Calculated properties

| Compound | Symmetry | Case | Functional | Remark | Result | experiment |
|---|---|---|---|---|---|---|
| CaHgH3 | R3c | - | r2SCAN | - | density of states within about 0.2 eV of the Fermi level 0.176 states/eV per atom | - |
| Sr2CuO2Br2 | I4/mmm | +2.25% uniaxial strain along [001] | LAK | - | density of states within about 0.2 eV of the Fermi level 0.118 states/eV per atom | - |
| FeCl2 | C2/m | on the lattice of CuCl2 | rev-vdW-DF2 | - | density of states within about 0.2 eV of the Fermi level 1.063 states/eV per atom; mean Fermi velocity 1.014 10⁵ m/s; spin polarisation near the Fermi level -99.99 %; largest spin moment on one atom 3.504 μB | unstrained FeCl2 (hexagonal, R-3m): ordered moment 4.4 μB (for Fe, neutron diffraction) |
| Ru6GaSn | P-6m2 | - | PBEsol | - | density of states within about 0.2 eV of the Fermi level 1.459 states/eV per atom; spin polarisation near the Fermi level 2.81 %; largest spin moment on one atom 0.246 μB | - |
| Hf2Zr2CN2 | R3m | +0.75% (0001) biaxial strain | PBEsol | - | density of states within about 0.2 eV of the Fermi level 0.428 states/eV per atom; energy relative to the unstrained cell 1.900 meV/atom; mean in-plane stress, positive in tension 2.996 GPa | - |
| Co2ZrSi2 | I4/mmm | +2% (001) biaxial strain | PBEsol | - | density of states within about 0.2 eV of the Fermi level 0.610 states/eV per atom; energy relative to the unstrained cell 11.24 meV/atom; mean in-plane stress, positive in tension 6.296 GPa | - |
| BaSrRu2O6 | Imm2 | -1% (001) biaxial strain | r2SCAN | - | density of states within about 0.2 eV of the Fermi level 0.216 states/eV per atom; spin polarisation near the Fermi level -91.71 %; largest spin moment on one atom 1.069 μB | - |
| D022 VPd3 | - | same cell size and shape as TaPd3 | PBEsol | - | density of states within about 0.2 eV of the Fermi level 0.880 states/eV per atom; mean Fermi velocity 2.865 10⁵ m/s; spin polarisation near the Fermi level 34.85 %; largest spin moment on one atom 0.641 μB; Drude plasma energy (mean over directions) 4.015 eV; Drude plasma energy (in the basal plane) 4.292 eV | - |
| H2TaNbSe6 | Fm-3m | under 4 GPa pressure | PBEsol | - | density of states within about 0.2 eV of the Fermi level 0.876 states/eV per atom | - |
| Pt2Si | I4/mmm | at 5 GPa | PBE | - | density of states within about 0.2 eV of the Fermi level 0.252 states/eV per atom; mean Fermi velocity 10.37 10⁵ m/s; Drude plasma energy (mean over directions) 7.178 eV; Drude plasma energy (in the basal plane) 5.997 eV; Drude plasma energy (along c) 9.091 eV; resistivity times mean free path, ρλ (mean over directions) 10.96 10⁻¹⁶ Ω m² | - |
| CdPb3SeTe3 | P4/mmm | on the lattice of CdHg3SeTe3 | PBEsol | doubtful | density of states within about 0.2 eV of the Fermi level 0.069 states/eV per atom | - |
| Fe3Co2Ni | P4/mmm | -3.6% (001) biaxial strain | PBEsol | - | density of states within about 0.2 eV of the Fermi level 1.033 states/eV per atom; spin polarisation near the Fermi level -74.35 %; largest spin moment on one atom 2.690 μB; energy relative to the unstrained cell 4.560 meV/atom | - |
| GeSiCSn | P3m1 | - | optB88-vdW | - | density of states within about 0.2 eV of the Fermi level 0.180 states/eV per atom | - |
| HfTaMoSi6 | P2 | - | r2SCAN | - | density of states within about 0.2 eV of the Fermi level 0.264 states/eV per atom | - |
| ScCoO3 | P4mm | under 3 GPa pressure | PBE | - | density of states within about 0.2 eV of the Fermi level 0.430 states/eV per atom; spin polarisation near the Fermi level -54.42 %; largest spin moment on one atom 1.427 μB | - |
| CoGe | Pnma | - | PBEsol | - | density of states within about 0.2 eV of the Fermi level 0.745 states/eV per atom | - |
| PtNiAl2 | Pmn21 | - | rSCAN | - | density of states within about 0.2 eV of the Fermi level 0.328 states/eV per atom | - |
| γ′-Fe3PdN | - | +1.5% (001) biaxial strain | TPSS | - | density of states within about 0.2 eV of the Fermi level 0.759 states/eV per atom; spin polarisation near the Fermi level -66.81 %; largest spin moment on one atom 2.645 μB | - |
| HfN | P-6m2 | at 5 GPa | LDA | - | density of states within about 0.2 eV of the Fermi level 0.727 states/eV per atom | - |
| Ag2Cu3NiSn2 | Pm | - | PBE | - | density of states within about 0.2 eV of the Fermi level 0.339 states/eV per atom | - |
| Fe5Co4Ni | Cmmm | +2.4% (001) biaxial strain | PBE | - | density of states within about 0.2 eV of the Fermi level 0.944 states/eV per atom; spin polarisation near the Fermi level -71.08 %; largest spin moment on one atom 2.768 μB | - |
| HfZr | P-6m2 | +2% (0001) biaxial strain | LDA | - | density of states within about 0.2 eV of the Fermi level 0.886 states/eV per atom; mean Fermi velocity 3.066 10⁵ m/s; energy relative to the unstrained cell 9.803 meV/atom; mean in-plane stress, positive in tension 3.546 GPa | - |
| MoNiSi | F-43m | same cell size and shape as NbNiSi | PBEsol | - | density of states within about 0.2 eV of the Fermi level 1.013 states/eV per atom; mean Fermi velocity 1.995 10⁵ m/s; spin polarisation near the Fermi level 22.02 %; shear modulus (Hill average) 43.28 GPa; Young's modulus (Hill average) 119.4 GPa; elastic constant C11 216.1 GPa | - |
| WSiC2 | P63mc | - | revPBE | - | density of states within about 0.2 eV of the Fermi level 0.455 states/eV per atom | - |